Calculated properties

Calculations on W5MoN6 [P3m1] with r2SCAN yield a density of states within about 0.4 eV of the Fermi level of 0.647 states/eV per atom.

Calculations on FeB-type hafnium monosilicide with RPA@r2SCAN yield a formation energy of -0.7 eV/atom. In the lab, it shows a formation enthalpy of -34 kcal/mol, or -0.737 eV/atom (298 K, listed as formation energy).

With PBEsol, we obtain for RuCo3Pt2Ni2 [P-4m2] (at 4 GPa) a lattice constant a of 3.623 Å, a lattice constant c of 7.209 Å, a density of 13.78 g/cm³, a mean distance to the nearest neighbour of 2.534 Å and a mean distance from the Ru site to its 12 nearest neighbours of 2.577 Å.

Calculations on a 2D sheet of GST124 (GeSb2Te4) (uniaxial strain εxx = -1%, x ∥ shortest lattice vector) with PBEsol yield a mean electron effective mass of 0.11 m_e.